Crystal, Space group, Case, Functional, Remark, Result
rhombohedral V4WC4P, R-3m, -, HSEsol, -, volume 9.8 Å³ per atom
tetragonal MnCu3Al2, P4/mmm, -, GGA-PBEsol, not the ground state, density 6.492 g/cm³; mean distance to the nearest neighbour 2.534 Å; lattice constant a 2.935 Å; lattice constant c 8.892 Å; mean distance from the Cu site to its first shell of neighbours 2.683 Å
C7H5Br2NO2, P-1, at 1 GPa, PBEsol+D3, -, hole mass (harmonic mean over directions) 2.713 m_e
orthorhombic Mo2IrAg2Pt3, Pmm2, lattice parameters set to Mo2IrCo2Pt3 values, PET-OMat-S (machine-learned potential), -, shear modulus (Hill average) 100.3 GPa; Young's modulus (Hill average) 274.6 GPa; Poisson's ratio (Hill average) 0.368; longitudinal speed of sound in a polycrystal 5.297 km/s; transverse speed of sound in a polycrystal 2.417 km/s; elastic Debye temperature 334.0 K